Calculations on Ru(CO)4 adsorbed on Ru/Si-terminated CsCl-type RuSi(110) precovered with 4.1 CO per nm² (0.97 nm² cell) with optB88-vdW//rev-vdW-DF2 (remark: the same calculation in rev-vdW-DF2 missed its lab check on clean surfaces; it may split as it lands) yield an adsorption energy (negative values indicate binding) of -3.00 eV and a weakening of adsorption relative to the clean surface (positive if weaker) of 0.24 eV.
With rev-vdW-DF2, we obtain for SiHBr₂* → SiBr₂* + H* on the Mo/Si-terminated (110) surface of tetragonal MoSi₂ (remark: this method missed its lab check) an activation barrier relative to the adsorbed reactant of 0.69 eV.
Calculations on the reaction GeH3SiH3(g) + H* → GeH3* + SiH4(g) (exchange with a surface group; the molecule's Ge atom gives one of its own H atoms to the leaving group, and takes the surface's) at a surface Si atom on H-covered Si(110) (1.25 nm² cell) with r²SCAN+rVV10 (remark: the saddle covers only part of the step) yield a zero-point energy correction to the activation barrier from the adsorbed state of -0.04 eV and a vibrational zero-point contribution to the saddle-point energy relative to the reactants at infinite separation of -0.03 eV.
With DFT (PBEsol), we obtain for ordered W-for-Mo substitution (1 per 16 Mo sites) in Mo in #229 (neutral Mo15W cell of symmetry Pm-3m, in tension along [100], other stresses relaxed) a tensile Cauchy stress σ at a strain of 1% of 4.19 GPa, a tensile Cauchy stress σ at a strain of 2.5% of 9.85 GPa, a tensile Cauchy stress σ at a strain of 5% of 17.8 GPa, a tensile Cauchy stress σ at a strain of 7.5% of 24.2 GPa, a tensile Cauchy stress σ at a strain of 10% of 28.5 GPa and a tensile Cauchy stress σ at a strain of 11.2% of 29.7 GPa.